Calculated properties

At the r2SCAN+rVV10 level, a loss peak (mostly the O-H stretch of weakly hydrogen-bonded OH bonded to Si) in the infrared difference spectrum (after less before, reacting groups only, field normal to the surface, 20 cm-1 line width) of the step O-HfBr3* + H2O → O-HfBr2(OH)* + HBr (earlier: HfBr4 binds at O-H and loses Br as HBr) on (101) surface of α-cristobalite SiO2 with 4.9 Q³ silanols/nm² (1.6 nm² cell) (remark: not checked against measurements; the product may have lower forms) shows an integrated IR intensity of a single line as high as the loss peak, per cell of 91 km/mol.